Relaxed structures from a DFT study of LiF (Fm-3m); in shear on (111) along [11-2]

They can include metastable forms, forms that only their symmetry keeps from distorting, and reference structures, such as a clean host or a free molecule. Many lattices were held, and may come from another functional.

The crystal (LiF), relaxed in r2SCAN with its shear strain held at 1.4% and its other strains free:
{"group": "C2/m", "cell": {"a": 4.866, "b": 2.824, "c": 2.839, "beta": 125.52}, "sites": [["F", "2d", 0, 0.5, 0.5], ["Li", "2a", 0, 0, 0]]}

The crystal (LiF), relaxed in r2SCAN with its shear strain held at 3.5% and its other strains free:
{"group": "C2/m", "cell": {"a": 4.838, "b": 2.829, "c": 2.868, "beta": 125.91}, "sites": [["F", "2d", 0, 0.5, 0.5], ["Li", "2a", 0, 0, 0]]}

The crystal (LiF), relaxed in r2SCAN with its shear strain held at 7% and its other strains free:
{"group": "C2/m", "cell": {"a": 4.806, "b": 2.836, "c": 2.922, "beta": 126.66}, "sites": [["F", "2d", 0, 0.5, 0.5], ["Li", "2a", 0, 0, 0]]}

The crystal (LiF), relaxed in r2SCAN with its shear strain held at 10.5% and its other strains free:
{"group": "C2/m", "cell": {"a": 4.789, "b": 2.842, "c": 2.981, "beta": 127.52}, "sites": [["F", "2d", 0, 0.5, 0.5], ["Li", "2a", 0, 0, 0]]}

The crystal (LiF), relaxed in r2SCAN with its shear strain held at 14% and its other strains free:
{"group": "C2/m", "cell": {"a": 4.785, "b": 2.846, "c": 3.046, "beta": 128.42}, "sites": [["F", "2d", 0, 0.5, 0.5], ["Li", "2a", 0, 0, 0]]}

The crystal (LiF), relaxed in r2SCAN with its shear strain held at 17.5% and its other strains free:
{"group": "C2/m", "cell": {"a": 4.795, "b": 2.851, "c": 3.115, "beta": 129.43}, "sites": [["F", "2d", 0, 0.5, 0.5], ["Li", "2a", 0, 0, 0]]}

The crystal (LiF), relaxed in r2SCAN with its shear strain held at 21% and its other strains free:
{"group": "C2/m", "cell": {"a": 4.815, "b": 2.857, "c": 3.188, "beta": 130.46}, "sites": [["F", "2d", 0, 0.5, 0.5], ["Li", "2a", 0, 0, 0]]}

The crystal (LiF), relaxed in r2SCAN with its shear strain held at 24.5% and its other strains free:
{"group": "C2/m", "cell": {"a": 4.847, "b": 2.866, "c": 3.265, "beta": 131.53}, "sites": [["F", "2d", 0, 0.5, 0.5], ["Li", "2a", 0, 0, 0]]}

The crystal (LiF), relaxed in r2SCAN with its shear strain held at 28% and its other strains free:
{"group": "C2/m", "cell": {"a": 4.888, "b": 2.877, "c": 3.345, "beta": 132.6}, "sites": [["F", "2d", 0, 0.5, 0.5], ["Li", "2a", 0, 0, 0]]}

The crystal (LiF), relaxed in r2SCAN with its shear strain held at 31.5% and its other strains free:
{"group": "C2/m", "cell": {"a": 4.933, "b": 2.887, "c": 3.427, "beta": 133.61}, "sites": [["F", "2d", 0, 0.5, 0.5], ["Li", "2a", 0, 0, 0]]}

The crystal (LiF), relaxed in r2SCAN with its shear strain held at 35% and its other strains free:
{"group": "C2/m", "cell": {"a": 4.987, "b": 2.899, "c": 3.51, "beta": 134.66}, "sites": [["F", "2d", 0, 0.5, 0.5], ["Li", "2a", 0, 0, 0]]}

The crystal (LiF), relaxed in r2SCAN with its shear strain held at 38.5% and its other strains free:
{"group": "C2/m", "cell": {"a": 5.025, "b": 2.911, "c": 3.525, "beta": 134.33}, "sites": [["F", "2c", 0, 0, 0.5], ["Li", "2a", 0, 0, 0]]}

The crystal (LiF), relaxed in r2SCAN with its shear strain held at 45.5% and its other strains free:
{"group": "C2/m", "cell": {"a": 5.096, "b": 2.937, "c": 3.489, "beta": 132.32}, "sites": [["F", "2c", 0, 0, 0.5], ["Li", "2a", 0, 0, 0]]}

The crystal (LiF), relaxed in r2SCAN with its shear strain held at 49% and its other strains free:
{"group": "C2/m", "cell": {"a": 5.133, "b": 2.958, "c": 3.475, "beta": 131.3}, "sites": [["F", "2c", 0, 0, 0.5], ["Li", "2a", 0, 0, 0]]}

The crystal (LiF), relaxed in r2SCAN with its shear strain held at 42% and its other strains free:
{"group": "C2/m", "cell": {"a": 5.06, "b": 2.923, "c": 3.506, "beta": 133.34}, "sites": [["F", "2c", 0, 0, 0.5], ["Li", "2a", 0, 0, 0]]}

The crystal (LiF), relaxed in PBEsol with its shear strain held at 1.4% and its other strains free:
{"group": "C2/m", "cell": {"a": 4.888, "b": 2.838, "c": 2.852, "beta": 125.5}, "sites": [["F", "2d", 0, 0.5, 0.5], ["Li", "2a", 0, 0, 0]]}

The crystal (LiF), relaxed in PBEsol with its shear strain held at 3.5% and its other strains free:
{"group": "C2/m", "cell": {"a": 4.862, "b": 2.843, "c": 2.882, "beta": 125.91}, "sites": [["F", "2d", 0, 0.5, 0.5], ["Li", "2a", 0, 0, 0]]}

The crystal (LiF), relaxed in PBEsol with its shear strain held at 7% and its other strains free:
{"group": "C2/m", "cell": {"a": 4.83, "b": 2.851, "c": 2.935, "beta": 126.68}, "sites": [["F", "2d", 0, 0.5, 0.5], ["Li", "2a", 0, 0, 0]]}

The crystal (LiF), relaxed in PBEsol with its shear strain held at 10.5% and its other strains free:
{"group": "C2/m", "cell": {"a": 4.812, "b": 2.859, "c": 2.995, "beta": 127.55}, "sites": [["F", "2d", 0, 0.5, 0.5], ["Li", "2a", 0, 0, 0]]}

The crystal (LiF), relaxed in PBEsol with its shear strain held at 14% and its other strains free:
{"group": "C2/m", "cell": {"a": 4.809, "b": 2.868, "c": 3.059, "beta": 128.5}, "sites": [["F", "2d", 0, 0.5, 0.5], ["Li", "2a", 0, 0, 0]]}

The crystal (LiF), relaxed in PBEsol with its shear strain held at 17.5% and its other strains free:
{"group": "C2/m", "cell": {"a": 4.817, "b": 2.876, "c": 3.128, "beta": 129.49}, "sites": [["F", "2d", 0, 0.5, 0.5], ["Li", "2a", 0, 0, 0]]}

The crystal (LiF), relaxed in PBEsol with its shear strain held at 21% and its other strains free:
{"group": "C2/m", "cell": {"a": 4.838, "b": 2.884, "c": 3.202, "beta": 130.52}, "sites": [["F", "2d", 0, 0.5, 0.5], ["Li", "2a", 0, 0, 0]]}

The crystal (LiF), relaxed in PBEsol with its shear strain held at 24.5% and its other strains free:
{"group": "C2/m", "cell": {"a": 4.867, "b": 2.894, "c": 3.278, "beta": 131.56}, "sites": [["F", "2d", 0, 0.5, 0.5], ["Li", "2a", 0, 0, 0]]}

The crystal (LiF), relaxed in PBEsol with its shear strain held at 28% and its other strains free:
{"group": "C2/m", "cell": {"a": 4.905, "b": 2.905, "c": 3.357, "beta": 132.61}, "sites": [["F", "2d", 0, 0.5, 0.5], ["Li", "2a", 0, 0, 0]]}

The crystal (LiF), relaxed in PBEsol with its shear strain held at 31.5% and its other strains free:
{"group": "C2/m", "cell": {"a": 4.95, "b": 2.917, "c": 3.439, "beta": 133.64}, "sites": [["F", "2d", 0, 0.5, 0.5], ["Li", "2a", 0, 0, 0]]}

The crystal (LiF), relaxed in PBEsol with its shear strain held at 35% and its other strains free:
{"group": "C2/m", "cell": {"a": 5.0, "b": 2.931, "c": 3.521, "beta": 134.67}, "sites": [["F", "2d", 0, 0.5, 0.5], ["Li", "2a", 0, 0, 0]]}

The crystal (LiF), relaxed in PBEsol with its shear strain held at 38.5% and its other strains free:
{"group": "C2/m", "cell": {"a": 5.042, "b": 2.944, "c": 3.536, "beta": 134.32}, "sites": [["F", "2c", 0, 0, 0.5], ["Li", "2a", 0, 0, 0]]}

The crystal (LiF), relaxed in PBEsol with its shear strain held at 45.5% and its other strains free:
{"group": "C2/m", "cell": {"a": 5.113, "b": 2.979, "c": 3.499, "beta": 132.33}, "sites": [["F", "2c", 0, 0, 0.5], ["Li", "2a", 0, 0, 0]]}

The crystal (LiF), relaxed in PBEsol with its shear strain held at 49% and its other strains free:
{"group": "C2/m", "cell": {"a": 5.15, "b": 3.0, "c": 3.481, "beta": 131.34}, "sites": [["F", "2c", 0, 0, 0.5], ["Li", "2a", 0, 0, 0]]}

The crystal (LiF), relaxed in PBEsol with its shear strain held at 42% and its other strains free:
{"group": "C2/m", "cell": {"a": 5.075, "b": 2.961, "c": 3.515, "beta": 133.32}, "sites": [["F", "2c", 0, 0, 0.5], ["Li", "2a", 0, 0, 0]]}

The crystal (LiF), relaxed in RPBE with its shear strain held at 1.4% and its other strains free:
{"group": "C2/m", "cell": {"a": 5.063, "b": 2.943, "c": 2.953, "beta": 125.57}, "sites": [["F", "2d", 0, 0.5, 0.5], ["Li", "2a", 0, 0, 0]]}

The crystal (LiF), relaxed in RPBE with its shear strain held at 3.5% and its other strains free:
{"group": "C2/m", "cell": {"a": 5.033, "b": 2.954, "c": 2.982, "beta": 126.02}, "sites": [["F", "2d", 0, 0.5, 0.5], ["Li", "2a", 0, 0, 0]]}

The crystal (LiF), relaxed in RPBE with its shear strain held at 7% and its other strains free:
{"group": "C2/m", "cell": {"a": 4.996, "b": 2.972, "c": 3.034, "beta": 126.86}, "sites": [["F", "2d", 0, 0.5, 0.5], ["Li", "2a", 0, 0, 0]]}

The crystal (LiF), relaxed in RPBE with its shear strain held at 10.5% and its other strains free:
{"group": "C2/m", "cell": {"a": 4.974, "b": 2.991, "c": 3.092, "beta": 127.76}, "sites": [["F", "2d", 0, 0.5, 0.5], ["Li", "2a", 0, 0, 0]]}

The crystal (LiF), relaxed in RPBE with its shear strain held at 14% and its other strains free:
{"group": "C2/m", "cell": {"a": 4.967, "b": 3.011, "c": 3.157, "beta": 128.72}, "sites": [["F", "2d", 0, 0.5, 0.5], ["Li", "2a", 0, 0, 0]]}

The crystal (LiF), relaxed in RPBE with its shear strain held at 17.5% and its other strains free:
{"group": "C2/m", "cell": {"a": 4.972, "b": 3.031, "c": 3.226, "beta": 129.72}, "sites": [["F", "2d", 0, 0.5, 0.5], ["Li", "2a", 0, 0, 0]]}

The crystal (LiF), relaxed in RPBE with its shear strain held at 21% and its other strains free:
{"group": "C2/m", "cell": {"a": 4.987, "b": 3.053, "c": 3.298, "beta": 130.73}, "sites": [["F", "2d", 0, 0.5, 0.5], ["Li", "2a", 0, 0, 0]]}

The crystal (LiF), relaxed in RPBE with its shear strain held at 24.5% and its other strains free:
{"group": "C2/m", "cell": {"a": 5.014, "b": 3.074, "c": 3.376, "beta": 131.74}, "sites": [["F", "2d", 0, 0.5, 0.5], ["Li", "2a", 0, 0, 0]]}

The crystal (LiF), relaxed in RPBE with its shear strain held at 28% and its other strains free:
{"group": "C2/m", "cell": {"a": 5.05, "b": 3.098, "c": 3.456, "beta": 132.77}, "sites": [["F", "2d", 0, 0.5, 0.5], ["Li", "2a", 0, 0, 0]]}

The crystal (LiF), relaxed in RPBE with its shear strain held at 31.5% and its other strains free:
{"group": "C2/m", "cell": {"a": 5.092, "b": 3.123, "c": 3.539, "beta": 133.78}, "sites": [["F", "2d", 0, 0.5, 0.5], ["Li", "2a", 0, 0, 0]]}

The crystal (LiF), relaxed in RPBE with its shear strain held at 38.5% and its other strains free:
{"group": "C2/m", "cell": {"a": 5.18, "b": 3.181, "c": 3.626, "beta": 134.26}, "sites": [["F", "2c", 0, 0, 0.5], ["Li", "2a", 0, 0, 0]]}

The crystal (LiF), relaxed in RPBE with its shear strain held at 42% and its other strains free:
{"group": "C2/m", "cell": {"a": 5.219, "b": 3.212, "c": 3.606, "beta": 133.3}, "sites": [["F", "2c", 0, 0, 0.5], ["Li", "2a", 0, 0, 0]]}

The crystal (LiF), relaxed in RPBE with its shear strain held at 35% and its other strains free:
{"group": "C2/m", "cell": {"a": 5.14, "b": 3.152, "c": 3.623, "beta": 134.77}, "sites": [["F", "2d", 0, 0.5, 0.5], ["Li", "2a", 0, 0, 0]]}
